{"compound": "monoclinic Cs4 Ir1 O4", "space_group": "No. 12", "system": "(010) face, film 6.7 angstroms in thickness", "method": "DFT (r2SCAN)", "average nearest-neighbor distance [Å]": 2.308, "vertical distance between the film's topmost and bottommost nuclei [Å]": 5.392, "shortest nearest-neighbor distance [Å]": 1.927}